Calculated properties

formula, system, method, remark, stable charge state at EF = VBM of β-Ga2O3 [e], stable charge state at EF = CBM of β-Ga2O3 [e]
interstitial H near the amorphous SiO2/β-Ga2O3(-201) interface, "0.1 Å into the β-Ga2O3 from interface 2, bonded to 1 O at charge +1, bonded to 1 Ga at charge -1", HSE06, one site in one model; shallow levels aren't counted; its depth differs with its charge, 1, -1